Simulation summary

We ran ωB97M(2)//PBE0-D3(BJ) on the gas-phase reaction GaMe3(SMe2) → GaMe3 + Me2S (remark: this method missed its lab check) and found that its bond dissociation enthalpy at 298 K is 55.8 kJ/mol.

When Rh-site Mn at the coincidence interface of RhAl(110) on O-terminated α-quartz SiO₂(0001) (A = 1.25 nm² per solute, coincidence lattice of 10:6 surface meshes, azimuthal rotation 0°, SiO₂ strained by 0.9% and -1.1%) is calculated with r2SCAN meta-GGA (remark: not checked against measurements; an idealized interface, with no sites tried inside the SiO2; the partner has distorted), the segregation energy from a substitutional site in bulk RhAl (negative if bound) (most stable site) is -3.51 eV.